Compound  Functional  Remark  Closest Cu(ads)–Al(surf) contact [Å]  Shortest Cu-Cu bond length at the adsorbate/surface interface [Å]
atomic Cu adsorbed on Al-terminated θ-CuAl2(001)  rev-vdW-DF2  the surface itself rearranges  2.35  2.54